Calculated properties

With MACE-MPA-0+D3(BJ) (machine-learned potential), we obtain for LuAuOS (space group Cmme, No. 67) a lowest optical phonon at the zone centre (negative if imaginary) of 31.96 cm⁻¹. Calculations on CsRbTe (space group F-43m, No. 216) with PBEsol yield a lowest optical phonon at the zone centre (negative if imaginary) of 62.04 cm⁻¹, a mean electronic relative permittivity of 3.589, a long-wavelength refractive index (mean over directions) of 1.894 and a birefringence (extraordinary less ordinary index) of 0.000.